orthorhombic NbV2Mn3Al6 (Imm2) by LDA => mixing energy relative to VMnAl2 and NbMnAl2 in the F-43m structure 5.232 meV atom⁻¹